Calculated properties

| Compound | System | Method | Remark | Transition-state energy (relative to the separated reactants) [eV] | Activation barrier (from the adsorbed state) [eV] | Shift of the transition-state energy by the inhibitor (inhibited less uninhibited surface, each at its best site) [eV] |
|---|---|---|---|---|---|---|
| amorphous Al₂O₃ with 7.2 OH/nm² | reaction O-H* + MoCl5 → O-MoCl4* + HCl at a full inhibitor layer of benzotriazole (bound by benzotriazole + OH* → C6H4N3* + H2O; 3.6 per nm²), less one molecule per cell,, simulation cell cross-section 1.11 nm² | rev-vdW-DF2//r2SCAN+rVV10 | not checked against measurements; from a constrained structure, not a true saddle; one patch of a glass that a learned potential made; the slab has a lower form; the true top may be higher | -0.24 | 1.10 | 0.77 |